First-principles data

With mBJ, we obtain for SiC (P3m1) (+1.5% shear strain between [11-20] and [0001]) a median photon energy hν for optical transitions of 8.421 eV.

Calculations on Ag1 Ba1 P1 Se4 (I-4) (fixed BaAgPS4 cell) with mBJ yield a median photon energy hν for optical transitions of 5.937 eV.

Calculations on As3 Cs1 Mg1 Zn3 (Pmm2) (fixed CsCdZn3As3 cell) with PBEsol yield a median photon energy hν for optical transitions of 3.323 eV.

Calculations on Ga1 O6 Y3 (Cmc21) with PBEsol yield a median photon energy hν for optical transitions of 8.918 eV.

Calculations on calcium hydride fluoride (CaHF) (P-43m) with HSE06 yield a median photon energy hν for optical transitions of 10.69 eV and a relative energy E_rel (reference: F-43m ordering) of -7.930 meV per atom.

Calculations on As2 Ba1 Hf1 O8 (P-3m1) (fixed BaHfP2O8 cell) with PBEsol yield a median photon energy hν for optical transitions of 9.548 eV.

With OFR2, we obtain for Mg3CrO6 (R3) a median photon energy hν for optical transitions of 2.001 eV.

Calculations on Cl3 H1 (P21/m) with rev-vdW-DF2 yield a median photon energy hν for optical transitions of 9.674 eV.

With mBJ, we obtain for SnGe3Se3Te (Amm2) (-1% biaxial strain in the (100) plane) a median photon energy hν for optical transitions of 1.946 eV.

With PBEsol, we obtain for Ca1 O6 Pb2 Zr1 (F-43m) (fixed CaTiPb2O6 cell) a median photon energy hν for optical transitions of 6.432 eV.

With r²SCAN, we obtain for cotunnite hafnia (Pnma) a median photon energy hν for optical transitions of 9.483 eV.

Calculations on Hf1 La2 O6 Pb1 (R3) with LAK yield a median photon energy hν for optical transitions of 7.582 eV.

Calculations on Ge2SiN4 (I-42d) (+2% uniaxial strain along [001], other dimensions held) with PBEsol yield a median photon energy hν for optical transitions of 8.233 eV and a uniaxial tensile stress (negative in compression) of 6.104 GPa.

Calculations on Hf1 S3 Se5 Sn3 (P3m1) (+2% (0001) biaxial strain, out-of-plane dimension fixed) with rev-vdW-DF2 yield a median photon energy hν for optical transitions of 3.676 eV, a total energy per atom referenced to zero strain of 8.027 meV per atom and an average in-plane stress (tensile positive) of 2.552 GPa.

With HSE06, we obtain for Cu2 Si1 Te4 Zn1 (Aem2) a median photon energy hν for optical transitions of 4.330 eV.

Calculations on Ca2 O8 Si3 (C2/m) (-1% isotropic strain within the (001) plane) with r²SCAN yield a median photon energy hν for optical transitions of 13.29 eV, a total energy per atom referenced to zero strain of 1.867 meV per atom and an average in-plane stress (tensile positive) of -2.590 GPa.

With r²SCAN+D3(BJ), we obtain for S1 Sb2 Te2 (P2/m) (under uniaxial strain of -2% in the [010] direction) a median photon energy hν for optical transitions of 1.863 eV, a total energy per atom referenced to zero strain of 2.461 meV per atom and a uniaxial tensile stress (negative in compression) of -1.324 GPa.

Calculations on Al2 B6 N5 P3 (P3m1) (under uniaxial strain of -1% in the [1-100] direction) with r²SCAN yield a median photon energy hν for optical transitions of 7.732 eV, a total energy per atom referenced to zero strain of 1.165 meV per atom and a uniaxial tensile stress (negative in compression) of -3.839 GPa.

Calculations on Ca1 O3 Sb1 (R-3) with HLE17 yield a median photon energy hν for optical transitions of 6.392 eV.

Calculations on MoO3-II (P21/m) (-1.5% biaxial strain in the (001) plane, other dimensions held) with rev-vdW-DF2 yield a median photon energy hν for optical transitions of 5.145 eV, a total energy per atom referenced to zero strain of 5.751 meV per atom and an average in-plane stress (tensile positive) of -4.572 GPa.

With MS2, we obtain for Mg1 Nb2 O5 (Cmcm) a median photon energy hν for optical transitions of 2.203 eV.

With HSE06+BSE, we obtain for massicot (lead(II) oxide) a median photon energy hν for optical transitions of 4.606 eV.

Calculations on O6 Pd3 Zn1 (Cmmm) with PBEsol yield a median photon energy hν for optical transitions of 2.338 eV.

With PBEsol, we obtain for As1 Cs2 F6 Rb1 (Fm-3m) a median photon energy hν for optical transitions of 11.05 eV.